Compound; System; Theory; Remark; Result
otherwise H-passivated (110) surface of Si; band of the P-H stretch of PH2 bonded to Si (2 modes per cell) at the reacting site after the step PH3(g) → PH2* + H* (at two bonded surface atoms (bare Si and bare Si)), supercell cross-section 1.3 nm²; rev-vdW-DF2; "not checked against measurements; the product may have lower forms"; IR band intensity per simulation cell (electric field along the surface normal) 0.4 km/mol
amorphous Si3N4 with 4.3 NH2 and 4.3 NH per nm²; band of the scissor of NH2 bonded to Si (5 modes per cell), 1.2 nm² cell; DFT (PBEsol); "not checked against measurements; one small patch, and a learned potential made the glass"; IR band intensity per simulation cell (electric field along the surface normal) 120 km/mol
(101)-oriented alpha-cristobalite SiO2 with 4.9 Q3 Si-OH surface sites per nm²; band of the antisymmetric C-H stretch of CH3 bonded to Si (4 modes per cell) at the reacting site after the step O-H* + SiMe3Cl → O-SiMe2Cl* + CH4, supercell cross-section 1.6 nm²; DFT (PBEsol); "not checked against measurements; the product may have lower forms; rough, from few k-points"; infrared band strength per cell, summed over the two in-plane axes 10 km/mol
amorphous Al2O3 with 7.2 OH per nm²; "band of the antisymmetric Si-C stretch of CH3 bonded to Si (mixed with the rock of CH3 bonded to Si; 2 modes per cell) at the reacting site after the step O-H* + SiMe3(NMe2) → O-SiMe3* + HNMe2, 1.1 nm² cell"; rev-vdW-DF2; "not checked against measurements; one small patch, and a learned potential made the glass; the product may have lower forms"; IR band intensity per simulation cell (electric field along the surface normal) 2.4 km/mol